DFT results

Q: What does DFT (r2SCAN) give for an Ag_Hg center in HgO2Sr (R-3m) (1 in every 7 substituted)?
A: The substitution energy is 1.60 eV.

Q: What does r²SCAN+SOC give for a K_La center (next to 4 Cu, 10 Ge and 1 Pt) in CuGe4La2Pt (C2) (1 in every 8 substituted) (remark: doubtful: it includes the strain energy of another functional's geometry)?
A: The substitution energy is 2.73 eV.

Task: estimate the MACE-MPA-0 (machine-learned potential) result for a S_N center (site 1 of 2) in CN2Ta3 (P-6m2) (1 in every 16 substituted).
Answer: substitution energy 1.60 eV

Task: estimate the rev-vdW-DF2 result for Sb substituting for Si in InSiS3 (P-31m) (1 in 6).
Answer: substitution energy 2.18 eV

Q: What does r²SCAN+rVV10 give for an I_Po center in Ba2CdO6Po (Fm-3m) (1 in every 4 substituted) (remark: doubtful)?
A: The substitution energy is 0.24 eV.

Q: What does BEEF-vdW give for W substituting for Nb in Nb3In (Pm-3n) (1 in 24) (remark: doubtful: it includes the strain energy of another functional's geometry)?
A: The substitution energy is 0.59 eV.

Task: estimate the MACE-MPA-0 (machine-learned potential) result for La substituting for Gd in GdAg2 (I4/mmm) (1 in 9).
Answer: substitution energy 0.16 eV

Task: estimate the revTPSS result for Sb substituting for Se (site 1 of 2) in Li2BaSiSSe3 (Cm) (1 in 12) (remark: doubtful: it includes the strain energy of another functional's geometry).
Answer: substitution energy 2.93 eV

Q: What does DFT-PBEsol give for an Ir_Pd center in InPd2SbZr2 (I-42d) (1 in every 8 substituted)?
A: The substitution energy is 0.18 eV.

Q: What does DFT-PBEsol give for a Se_Ag center in orthorhombic AgCNS (1 in every 8 substituted)?
A: The substitution energy is 1.70 eV.

Task: estimate the DFT (LDA) result for a Sn_Co center in gamma′-Co3Ta (1 in every 24 substituted) (remark: doubtful: it includes the strain energy of another functional's geometry).
Answer: substitution energy 1.30 eV

Q: What does mBEEF give for a Ta_Sc center in Cu4Ni2Sc (I4/mmm) (1 in every 4 substituted) (remark: doubtful: it includes the strain energy of another functional's geometry)?
A: The substitution energy is 2.12 eV.

Q: What does hybrid DFT (HSE06) give for an In_Bi center (11-fold site) in a sheet of BiCu (1 in every 16 substituted)?
A: The substitution energy is 0.15 eV.

Q: What does SevenNet-0 (machine-learned potential) give for Ga substituting for Sn in ZrSnS3Se (Pmn21) (1 in 4) (remark: doubtful: it includes the strain energy of another functional's geometry)?
A: The substitution energy is 0.16 eV.

Q: What does vdW-DF give for an Ir_Ni center (site 2 of 7) in Ge4Ni7Pd (Pm) (1 in every 14 substituted) (remark: doubtful: it includes the strain energy of another functional's geometry)?
A: The substitution energy is 0.15 eV.

Task: estimate the DFT (LDA) result for an Al_In center in Cu3In (C2/m) (1 in every 8 substituted) (remark: doubtful: it includes the strain energy of another functional's geometry).
Answer: substitution energy -0.95 eV

Q: What does hybrid DFT (HSE06) give for a Cd_Cu center in CuF5Hg (C2/m) (1 in every 4 substituted) (remark: doubtful: it includes the strain energy of another functional's geometry)?
A: The substitution energy is 0.01 eV.

Q: What does r²SCAN+D3(BJ) give for a Ta_Nb center in HfNbTe4 (P-3m1) (1 in every 4 substituted)?
A: The substitution energy is 0.32 eV.

Task: estimate the OFR2 result for a Sn_Al center (next to 2 Al, 4 B and 8 Fe) in Al3B2Fe4 (P4/mmm) (1 in every 12 substituted) (remark: doubtful: it includes the strain energy of another functional's geometry).
Answer: substitution energy 3.33 eV

Q: What does DFT (r2SCAN) give for an Ir_Ti center in L12 Pt3Ti (Pm-3m) (1 in every 8 substituted)?
A: The substitution energy is 4.42 eV.

Task: estimate the DFT-PBEsol result for a P_C center (next to 3 Si and 1 W) in C6Si5W (P2) (1 in every 12 substituted).
Answer: substitution energy 0.73 eV

Q: What does r²SCAN+rVV10 give for a Se_Sb center in Al2As3In2Sb (P3m1) (1 in every 4 substituted) (remark: doubtful)?
A: The substitution energy is -0.25 eV.

Q: What does PET-OMat-S (machine-learned potential) give for a Ni_Cu center in As4Cu2Sr3Zn2 (P-3m1) (1 in every 6 substituted)?
A: The substitution energy is 0.19 eV.

Q: What does rev-vdW-DF2 give for a Sn_Al center (site 2 of 3) in Al5Mo (P6322) (1 in every 30 substituted) (remark: doubtful: it includes the strain energy of another functional's geometry)?
A: The substitution energy is 1.06 eV.

Task: estimate the DFT (LDA) result for a Cd_In center in Ag5In (R32) (1 in every 4 substituted) (remark: doubtful: it includes the strain energy of another functional's geometry).
Answer: substitution energy 0.04 eV

Q: What does DFT-PBEsol give for an Al_Si center in hexagonal Si2W (1 in every 18 substituted)?
A: The substitution energy is -0.19 eV.

Q: What does PET-OMat-S (machine-learned potential) give for an In_Bi center (next to 8 Bi and 4 Ca) in Bi6CaLa (P4/mmm) (1 in every 24 substituted)?
A: The substitution energy is -0.05 eV.

Q: What does DFT (LDA) give for a Cl_N center (site 5 of 7) in Hf3N7NbZr3 (Cm) (1 in every 21 substituted) (remark: doubtful: it includes the strain energy of another functional's geometry)?
A: The substitution energy is 5.12 eV.

Q: What does PET-MAD-S 1.6 (machine-learned potential) give for an Ir_Ru center in AlRu2Si (P4/mmm) (1 in every 16 substituted)?
A: The substitution energy is -0.45 eV.

Task: estimate the rev-vdW-DF2 result for a Pb_Sn center (site 3 of 4) in La2MgSn9 (P4/mmm) (1 in every 18 substituted).
Answer: substitution energy 0.19 eV

Q: What does MACE-MPA-0 (machine-learned potential) give for a Mn_Fe center in Al9BaFe2 (P6/mmm) (1 in every 4 substituted)?
A: The substitution energy is 0.49 eV.

Q: What does DFT (r2SCAN) give for Hf substituting for Zr (next to 4 Au, 4 In and 4 Zr) in Zr3Au2In (P4/mmm) (1 in 12)?
A: The substitution energy is 0.26 eV.